Computed values

With transition-state theory on optB88-vdW//r2SCAN+rVV10, we obtain for the reaction Mo(cht)(CO)3 → C10H7MoO3* + H* (by C-H scission; Mo(cht)(CO)3 = tricarbonyl(cycloheptatriene)molybdenum) at a full inhibitor layer of 3-hexyne (bound by hexyne → C6H9* + ½ H2; 3.4 per nm²) on clean W(110) (1.48 nm² supercell, gas pressure 10 Pa) (remark: not checked against measurements; assumes that the H is carried off; from a constrained structure, not a true saddle; the top may be a constrained point on the way into the layer; with estimated vibrations) a log10 of the net rate per site in s⁻¹ at 150 °C, for this reaction in the absence of competing ones of -31.4, a log10 of the net rate per site in s⁻¹ at 250 °C, for this reaction in the absence of competing ones of -26.3 and a log10 of the net rate per site in s⁻¹ at 350 °C, for this reaction in the absence of competing ones of -22.8.

With transition-state theory on ωB97M-V//r2SCAN+rVV10, we obtain for the reaction GaCl3 → GaCl2* + Cl* at a full inhibitor layer of aniline (bound by aniline + OH* → C6H6N* + H2O; 4.2 per nm²), less one molecule per cell, on amorphous HfO2 surface bearing 6.7 OH groups per nm² (1.19 nm² supercell, gas pressure 10 Pa) (remark: not checked against measurements; in the adsorbed product the ligand only bridges to the surface; one patch of a glass that a learned potential made; the product can fall back, so it assumes a further step that takes 1 s; with estimated vibrations) a log10 of the net rate per site in s⁻¹ at 150 °C, for this reaction in the absence of competing ones of -3.6, a log10 of the net rate per site in s⁻¹ at 250 °C, for this reaction in the absence of competing ones of -5.2 and a log10 of the net rate per site in s⁻¹ at 350 °C, for this reaction in the absence of competing ones of -6.5.

With r2SCAN+rVV10, we obtain for the reaction C4H9S* → C4H8 + SH* at a full inhibitor layer of butanethiol (bound by BuSH → C4H9S* + ½ H2; 5.9 per nm²) on clean Cu(100) (1.01 nm² supercell) a H–S bond length of the newly formed bond in the product of 1.35 angstrom.

With r2SCAN+rVV10, we obtain for the reaction Hf(NMe2)4 → Hf(NMe2)3* + NMe2* (Hf(NMe2)4 = tetrakis(dimethylamido)hafnium) at a full inhibitor layer of 1-octanethiol (bound by OctSH → C8H17S* + ½ H2; 5.7 per nm²) on bare Ru(0001) (1.57 nm² cell) (remark: not checked against measurements; from a constrained structure, not a true saddle) an energy of the transition state with respect to the separated reactants of 9.22 eV, an energy barrier with respect to the adsorbed state of 9.72 eV and a transition-state destabilization by the inhibitor (positive if raised), inhibited minus uninhibited surface at their respective best sites of 12.41 eV.

With transition-state theory on optB88-vdW//r2SCAN+rVV10, we obtain for the reaction Mo(CO)6 → Mo(CO)5* + CO* at a full inhibitor layer of pyridine (bound by pyridine → C5H4N* + ½ H2; 4.5 per nm²) on bare TiN(100) (1.78 nm² cell, gas at 10 Pa) (remark: not checked against measurements; from a constrained structure, not a true saddle; the inhibitors move aside, over an unknown barrier; with estimated vibrations) a log10 of the reaction probability per impingement at T = 250 °C of -43.1.

With HSE06-D3(BJ)//r2SCAN+rVV10, we obtain for H2 adsorbed on amorphous WO3 with 4.1 OH per nm² (a model of tungsten's native oxide), carrying the product of MoF6 → MoF5* + F* (1.46 nm² supercell) (remark: not checked against measurements; one patch of a glass that a learned potential made; the precursor's own reaction is doubtful) an adsorption energy for molecular (undissociated) adsorption, negative if favourable of -0.13 eV.

With rev-vdW-DF2//r2SCAN+rVV10, we obtain for the reaction [C2H3O2]* + MoCp2H2 → H* + [C2H3O2]MoH(C5H5)2 (MoCp2H2 = bis(cyclopentadienyl)dihydridomolybdenum) at a full inhibitor layer of acetic acid (bound by AcOH + NH2* → C2H3O2* + NH3; 4.3 per nm²), less one molecule per cell, on amorphous Si3N4 with 4.3 NH2 and 4.3 NH per nm² (1.16 nm² cell) (remark: not checked against measurements; its edge-sharing tetrahedra may be unusually reactive; one patch of a glass that a learned potential made; the slab has a lower form) an energy of the adsorbed products relative to the separated reactants of 0.49 eV and an overall reaction energy, separated reactants to separated products of 1.33 eV.

With rev-vdW-DF2//r2SCAN+rVV10, we obtain for the reaction Ru(tmm)(CO)3 → Ru(tmm)(CO)2* + CO (Ru(tmm)(CO)3 = tricarbonyl(trimethylenemethane)ruthenium) at a full inhibitor layer of phenol (bound by phenol + OH* → C6H5O* + H2O; 4.1 per nm²), less one molecule per cell, on amorphous SiO2 surface bearing 4.1 OH groups per nm² (1.45 nm² supercell) (remark: not checked against measurements; from a constrained structure, not a true saddle; one patch of a glass that a learned potential made; the constraint may raise the top; the slab has a lower form) an energy of the transition state with respect to the separated reactants of 2.41 eV, an energy barrier with respect to the adsorbed state of 2.96 eV and a transition-state destabilization by the inhibitor (positive if raised), inhibited minus uninhibited surface at their respective best sites of 1.33 eV.

Calculations on HfCl4 adsorbed on a full inhibitor layer of butanal (bound by butanal → C4H7O* + ½ H2; 5.4 per nm²), less one molecule per cell, on clean Pt(111) (1.67 nm² supercell) with transition-state theory on optB88-vdW//r2SCAN+rVV10 (remark: not checked against measurements; the reference layer relaxed to a lower form; with estimated vibrations) yield an Arrhenius E_des for intact molecular desorption at 250 °C of 0.97 eV, a log10 of the molecular desorption rate constant in s⁻¹ at 150 °C of 5.6, a log10 of the molecular desorption rate constant in s⁻¹ at 250 °C of 7.8 and a log10 of the molecular desorption rate constant in s⁻¹ at 350 °C of 9.3.

Calculations on the reaction Ru(tmm)(CO)3 → Ru(tmm)(CO)2* + CO (Ru(tmm)(CO)3 = tricarbonyl(trimethylenemethane)ruthenium) at a full inhibitor layer of (dimethylamino)trimethylsilane (bound by SiMe3(NMe2) → SiMe3(NMe2)*; 0.9 per nm²) on amorphous Al2O3 with a surface F density of 7.2 nm⁻² (1.11 nm² supercell, gas pressure 10 Pa) with transition-state theory on optB88-vdW//r2SCAN+rVV10 (remark: not checked against measurements; one patch of a glass that a learned potential made; the slab has a lower form; with estimated vibrations) yield an activation energy for reaction out of the adsorbed state from the Arrhenius equation at 250 °C of 1.73 eV, a log10 of the first-order rate constant for reaction of the adsorbed species, in s⁻¹, at 250 °C of -2.8, a common logarithm of the rate coefficient for the reverse process (per second) at 250 °C of 12.9 and a log10 of the reaction probability per impingement at T = 250 °C of -11.0.

Calculations on the reaction Hf(NEtMe)4 → Hf(NEtMe)3* + NEtMe* (opening one of the surface's Si-Si bonds; Hf(NEtMe)4 = tetrakis(ethylmethylamido)hafnium) on Si(100) (2×1) reconstructed surface with every dimer atom capped by one Cl (1.18 nm² supercell) with r2SCAN+rVV10 (remark: this method missed its lab check on barriers; a higher saddle may lie on the way; a lower path may exist; an electron probably moves on adsorption; crowded by its periodic images) yield an energy barrier with respect to the adsorbed state of 3.21 eV.